## Sc in place of Al paired with a vacancy of N at the 180° domain wall on (21-30) in wurtzite AlN, an IDB* with a kink every 2½ cells, whose step moves those kinks, charge +1, defect at (0.333, 0.667, 0) and (-0.333, 0.333, 0) of the non-polar parent's cell, one defect per 82 Å² of wall
r²SCAN+rVV10 results
remark: not checked against measurements; uncorrected for its images' field, which can attract the wall
domain-wall binding energy of the defect (positive = bound): 0.326 eV
absolute value of the defect energy difference between the two domains: 0.000 eV

## (0001)-oriented β-Si3N4 covered by NH2 and NH species at respective areal densities of 6.0 and 6.0 per nm², etch step (*N)2(*NH)Si(SH) + HF(g) + H2O(g) → (*N)2(*NH)SiF + H2O(g) + H2S(g) (HF replacing SH, with H2O as the proton's relay), supercell cross-section 1.50 nm²
HSE06-D3(BJ)//r²SCAN+rVV10 results
remark: not checked against measurements
reaction energy from separated reactants to separated products: -0.71 eV
ΔE_rxn from isolated reactants to adsorbed products (before desorption): -1.37 eV
combined desorption energy of the two volatile products: 0.66 eV